First-principles data

When a Rh-on-Al substitution in corundum (Al2O3) (charge -1, spin 1/2, about C1 symmetry, nucleus: O with 3 Al at 1.82 to 1.99 Å and 1 Rh at 2.07 Å, 2.07 Å from the atom with the most spin) is calculated with PBEsol on HSE06 geometries, the isotropic ¹⁷O hyperfine constant A_iso is -15.4 MHz, the A_dip(¹⁷O) (A∥ = A_iso + 2A_dip) is -2.82 MHz, the CQ(¹⁷O) is 2.69 MHz and the Voronoi spin population of the atom is 0.013 electrons.

When a F interstitial defect complexed with a Cl-on-O substitution in monoclinic O2Zr [P2_1/c, #14] (charge +1, spin 1/2, on the O site with 3 Zr at a mean 2.09 Å, about C1 symmetry, nucleus: O with 3 Zr at 2.05 to 2.16 Å, 4.6 Å from the atom with the most spin) is calculated with r2SCAN on HSE06 geometries (remark: this charge is never the stable one; in a test radical the isotropic part was over 25% off the all-electron value), the isotropic ¹⁷O hyperfine constant A_iso is -9.58 MHz and the A_dip(¹⁷O) (A∥ = A_iso + 2A_dip) is -8.36 MHz.

We ran HSE06 hybrid DFT on a Si-on-Hf substitution complexed with a Si-on-Hf substitution in polar orthorhombic HfO2 [Pca2_1, #29] (charge +1, spin 1/2, about C1 symmetry, nucleus: O with 1 Si at 1.81 Å and 2 Hf at 2.32 to 2.65 Å, with the most spin) (remark: a lower, rearranged state exists; the electron may be partly the host's own) and found that its isotropic ¹⁷O hyperfine constant A_iso is -50.8 MHz, its A_dip(¹⁷O) (A∥ = A_iso + 2A_dip) is -115 MHz, its CQ(¹⁷O) is -10.5 MHz, its quadrupolar asymmetry parameter ηQ is 0.60, its Voronoi spin population of the atom is 0.723 electrons and its s-projected spin magnetization within the atom's PAW sphere is 0.012 electrons.